DFT results

With r2SCAN+D3(BJ), we obtain for Hf4ZrTi3S16 (P-3m1) (remark: doubtful: the cell and its end members may not have kept one structure) a ΔH_mix relative to HfZrS₄ (P-3m1) and HfTiS₄ (P-3m1) of 2.007 meV atom⁻¹.